Calculated properties

When the Mo atom at the [1-100]-axis symmetric tilt grain boundary on the (11-23) plane of hcp Ru (solute at its minimum-energy site, area per solute 0.83 nm²) is calculated with DFT-r2SCAN, the shortest Mo-Ru distance from the solute is 2.65 angstrom, the net Bader charge of the Mo solute is 0.83 e and the Voronoi cell volume of the Mo solute is 15.6 Å3.